DFT results

* h-BN (space group P6$_{3}$/mmc, hexagonal), N-on-B antisite defect (NB), at the measured lattice, charge -1, spin 1/2, about Cs symmetry, nucleus: B with 3 N at 1.43 to 1.44 Å, 2.43 Å from the atom with the most spin, mean of 2 alike: PBEsol on HSE06 geometries (remark: a lower, rearranged state exists) isotropic component of the boron-11 hyperfine interaction 14.2 MHz, axial part b of the boron-11 hyperfine tensor (where A∥ = a + 2b) 1.86 MHz, nuclear quadrupole coupling constant of ¹¹B 3.26 MHz, site spin magnetisation (Voronoi-cell integration) 0.012 electrons